Y located at the Σ7 (321)[-111] symmetrical tilt grain boundary in body-centred cubic Mo, solute swapped for a Mo atom 0.8 Å from the plane of the boundary, one per 0.93 nm² of boundary area | r2SCAN (remark: this method missed its lab check) | solute binding energy relative to a substitutional site in bulk Mo, negative if bound -0.75 eV